Computed values

WPtSe2Te2 (No. 10) was studied in rev-vdW-DF2 (remark: doubtful: the average over energy may be far from the value at the Fermi level itself, and can even change the other way), where its density of states within about 0.2 eV of the Fermi level equals 0.601 states/eV per atom.